Computed values

Q: What does MACE-MPA-0+D3(BJ) (machine-learned potential) give for In3GaS4 [P3m1]?
A: The energy of formation is -0.63 eV/atom.

Q: What does DFT-PBE give for Ta3Mn8Hg [Cm]?
A: The energy of formation is -0.06 eV/atom.

Q: What does DFT-PBE give for SnGe3Te4 [Cmmm]?
A: The energy of formation is -0.12 eV/atom.

Q: What does MACE-MPA-0 (machine-learned potential) give for Ca2NbPbO6 [P4/mmm]?
A: The energy of formation is -2.23 eV/atom.

When CoS (α) is measured, the formation enthalpy is -80.75 kJ/mol (298 K, precipitated sulfide, precipitation).
Task: estimate the PBE+D3(BJ) result for CoS [P4/nmm].
Answer: energy of formation -0.50 eV/atom

In experiments on GeF2 (P212121), the formation enthalpy is -157.35 kcal/mol, or -2.2745 eV/atom (298 K).
Q: What does DFT (LDA) give for GeF2 [Fm-3m] (remark: doubtful: it includes the strain energy of another functional's geometry)?
A: The energy of formation is -2.08 eV/atom.

Q: What does DFT-PBE give for Mg3FeB8 [Cmmm]?
A: The energy of formation is -0.11 eV/atom.

Q: What does revPBE give for IrCo2Ag [P3m1] (remark: doubtful: it includes the strain energy of another functional's geometry)?
A: The energy of formation is 0.21 eV/atom.

Task: estimate the revPBE result for Hf3NbO8 [P2/m] (remark: doubtful: it includes the strain energy of another functional's geometry).
Answer: energy of formation -3.11 eV/atom

Task: estimate the DFT-PBE result for SiGeAs2O [P21] (remark: doubtful: it includes the strain energy of another functional's geometry).
Answer: energy of formation -0.52 eV/atom

Q: What does rVV10 give for GaAsP2Te6 [R3]?
A: The energy of formation is 0.08 eV/atom.

Task: estimate the DFT-PBE result for Nd3CoGaSe7 [P63].
Answer: energy of formation -1.58 eV/atom

Task: estimate the DFT-PBE result for NaAu3Se2 [P-3m1].
Answer: energy of formation -0.31 eV/atom

Task: estimate the MACE-MPA-0 (machine-learned potential) result for VPd3 [Fmmm].
Answer: energy of formation -0.25 eV/atom

Q: What does DFT-PBEsol give for Ta4CN [P-3]?
A: The energy of formation is -0.86 eV/atom.

Q: What does DFT-PBE give for Y2ScGaN4 [R3m] (remark: doubtful: it includes the strain energy of another functional's geometry)?
A: The energy of formation is -1.26 eV/atom.